| Formula | Symmetry | System | lab value | Method | Computed bandgap [eV] |
|---|---|---|---|---|---|
| CsSe₃ | P1̄ | in the CsS₃ lattice | - | r2SCANh | 1.14 |
| BaGa₂Se₄ | Cccm | biaxially strained by +1.5% in the (010) plane | - | hybrid DFT (HSE06) | 2.83 |
| Pt₂Ni₃Al₅ | P2/m | uniaxial strain ε = -2.4% along [001] | - | DFT-PBEsol | 0.00 |
| La₃Zn₄Si₂ | P6̄2m | - | - | hybrid DFT (HSE06) | 0.00 |
| MoNi₉As₂ | P4/mmm | biaxially strained by +1.2% in the (110) plane | - | PBEsol+DMFT | 0.00 |
| Mg₃ZnSTeSe₂ | Amm2 | - | - | vdW-DF2 | 0.68 |
| ScCu₅ | F4̄3m | - | - | r2SCAN+SOC | 0.00 |
| Zr5Au3 | P4/mmm | - | - | DFT (r2SCAN) | 0.00 |
| V₂Ti₃Si₄ | P2₁/c | biaxially strained by +1.5% in the (001) plane | - | v2-sregTM | 0.00 |
| AsSe₂ | R3̄m | - | - | HSE12s | 0.00 |
| CuMnO₂ | P1̄ | - | - | hybrid DFT (HSE06) | 2.05 |
| Heusler MnCo₂Si | - | +2.4% equibiaxial strain in (001), other strain components zero | unstrained MnCo2Si (full-Heusler, Fm-3m): band gap 0 eV (metallic, no gap) | hybrid DFT (HSE06) | 0.00 |